First-principles data

substrate-free Hf0.5Zr0.5O2 film with a thickness of 6 cation layers, cut parallel to the (001) plane of the polar Pca21 crystal, polar axis c, Hf and Zr in alternate planes, 1×2 cell, with 3 × (F⁻ added on the positive face and O replaced by F on the negative face) per 53 Å² cell
functional: r2SCAN on r2SCAN+rVV10 geometries
remark: not checked against measurements; it may have no barrier to the lower form; only metastable
vacuum level at the polarization's positive face minus that at its negative face: -0.15 eV

substrate-free ZrO2 film with a thickness of 8 cation layers, cut parallel to the (011) plane of the polar Pca21 crystal, polar axis c, at +1.5% biaxial strain, with 1 × (OH⁻ added on the positive face and H⁺ added on the negative face) per 39 Å² cell
functional: PBEsol on r2SCAN+rVV10 geometries
remark: not checked against measurements; sensitive to the arrangement of H
vacuum level at the polarization's positive face minus that at its negative face: 1.23 eV

substrate-free HfO2 film with a thickness of 8 cation layers, cut parallel to the (101) plane of the polar Pca21 crystal, polar axis c, at +1.5% biaxial strain, bare
functional: PBEsol on r2SCAN+rVV10 geometries
remark: not checked against measurements; it may have no barrier to the lower form; only metastable
vacuum level at the polarization's positive face minus that at its negative face: -1.94 eV